Simulation summary

Within DFT-PBEsol, ordered PbS$_{0.75}$Se$_{0.25}$ (space group R-3m) (uniaxial [0001] strain of -2.4%, laterally clamped) is found to have an energy relative to the unstrained structure of 4.103 meV atom⁻¹ and a stress along the uniaxial loading direction (positive for tension) of -2.034 GPa.